Computed values

* CaMgTe$_2$ (No. 115): HSE06 (remark: doubtful: it includes the strain energy of another functional's geometry) mixing enthalpy with respect to F$\bar{4}$3m MgTe and F$\bar{4}$3m CaTe 25.58 meV atom⁻¹